Formula; Symmetry; Functional; Calculated band gap [eV]
ordered PbCdS1.5Se0.5; #166; DD-RSH-CAM+SOC; 0.79